Simulation summary

Crystal  System  Functional  Remark  Result
GeO2/Ge(001) interface with a nearby oxygen vacancy  5.1 Å into the amorphous GeO2 from interface 2, total charge 0, reaction: Ge-Ge + a free H atom → Ge• + H-Ge, or a bridge of H  LC-ωPBE  one path at one site in one model; the start is hardly a minimum; not checked against measurements  reactant-state energy relative to the neutral site and a H atom in vacuum 0.02 eV
O vacancy near the interface of SiO2 deposited on the polar faces of Al0.25Ga0.75N  5.9 Å into the amorphous SiO2 from interface 1, the metal face, (0001), of Al0.25Ga0.75N against SiO2, total charge 0, reaction: among the atoms of Si-Si + a free H atom, a step that forms Si-H  r2SCAN+rVV10  one path at one site in one model; the start was held apart, and is no minimum; not checked against measurements  reactant-state energy relative to the neutral site and a H atom in vacuum -0.13 eV
O vacancy near the interface of SiO2 on Si-strained Si0.75Ge0.25(001)  5.7 Å into the amorphous SiO2 from interface 1, total charge 0, reaction: Si-Si + a free H atom → Si• + H-Si, or a bridge of H  r2SCAN  one path at one site in one model; the start is hardly a minimum; not checked against measurements  reactant-state energy relative to the neutral site and a H atom in vacuum -0.09 eV
an O vacancy near the interface of SiO2 on Si(001)  5.9 Å into the amorphous SiO2 from interface 1, total charge 0, reaction: Si-Si + a free H atom → Si• + H-Si, or a bridge of H  r2SCAN+rVV10  one path at one site in one model; not checked against measurements  reactant-state energy relative to the neutral site and a H atom in vacuum -0.14 eV; E_FS relative to neutral site + free H atom -0.98 eV
missing oxygen atom near the interface of o-HfO2(100) on a-SiO2  5.0 Å into the amorphous SiO2 from interface 1, total charge 0, reaction: Si-Si + a free H atom → Si• + H-Si, or a bridge of H  HISS  one path at one site in one model; an end point may not be fully relaxed; may include a change elsewhere in the stack; not checked against measurements  reactant-state energy relative to the neutral site and a H atom in vacuum 0.03 eV